{"formula": "monolayer NbOCl2 in the NbOI2 structure", "case": "at +2% biaxial strain, uniform polarization reversal at fixed lattice, at the transition state", "xc": "r2SCAN+rVV10", "remark": "not checked against measurements", "distance from 6-fold coordinated niobium to the nearest oxygen atom [Å]": 1.79, "maximum Nb-O distance for Nb with 6 neighbors [Å]": 2.15, "distance from 6-fold coordinated niobium to the nearest chlorine atom [Å]": 2.44, "maximum Nb-Cl distance for Nb with 6 neighbors [Å]": 2.54}
{"formula": "an NbOI2-type monolayer of NbOBr2", "case": "at +4% biaxial strain, relaxed from a polar start", "xc": "r2SCAN+rVV10", "remark": "not checked against measurements", "distance from 6-fold coordinated niobium to the nearest oxygen atom [Å]": 1.78, "maximum Nb-O distance for Nb with 6 neighbors [Å]": 2.25, "distance from 6-fold coordinated niobium to the nearest bromine atom [Å]": 2.59, "maximum Nb-Br distance for Nb with 6 neighbors [Å]": 2.71}